Simulation summary

| crystal | space group | case | theory | remark | result |
|---|---|---|---|---|---|
| alpha-quartz SiO2 | P3221 | As on Si's site next to Zr on Si's site | HSE06 | the host may rearrange around As_Si–Zr_Si(-1) | E_bind for As_Si⁻¹ + Zr_Si⁰ → (As_Si–Zr_Si)⁻¹ (energy cost of separating the pair) 0.99 eV |
| Ca₂CuO₃(110) surface | Immm, #71 | O termination above Ca₂CuO₂, from the bulk band edges | HSE06 | - | valence band maximum below the vacuum level 5.9 eV |
| Ca₂LaIr | Amm2, #38 | - | r2SCAN+rVV10 | - | shortest La–Ir bond length 2.90 Å; shortest Ca–Ir bond length 2.93 Å |
| Cs₂NaCo(CN)₆(101̄) surface | P2₁/c, #14 | N termination above N, C and C | r2SCAN | - | change in distance of the outermost N atoms from the slab midplane on relaxation -0.16 Å |
| BaSeF(111) surface | C2/m, #12 | Se termination above F, from the bulk band edges | r2SCAN+rVV10 | - | valence band maximum below the vacuum level 4.6 eV |
| ordered BeTe₀.₆Se₀.₄(1110) surface | I4̄m2, #119 | Be₅Te₃Se₂ termination above Be₅Te₃Se₂, from the bulk band edges | HSE06 | - | valence band maximum below the vacuum level 5.8 eV |
| NbRhGe | F4̄3m, #216 | Ge vacancy defect (VGe) | r2SCAN with HSE06 band edges | further charges may be stable | zero-phonon line (ZPL) for hole capture at q = +1 0.69 eV; reorganization energy for hole capture by the q = +1 defect 0.10 eV; emission maximum assuming radiative hole capture by a center of charge +1 0.59 eV; emission bandwidth at 300 K for hole capture by a center of charge +1 0.17 eV |
| LaRhSn₂(100) surface | Cmcm, #63 | LaRhSn₂ termination above LaRhSn₂ | r2SCAN | - | WF 3.9 eV |